First-principles data

With optB88-vdW//rev-vdW-DF2, we obtain for the (310) surface of CuAl (C2/m) (outer planes as cut: Cu/Al/Cu/Cu at depths of 0.0/0.3/0.6/0.8 Å, axes: 12.1 × 4.1 × 6.9 Å) (remark: not checked against measurements) an electron work function of 4.66 eV.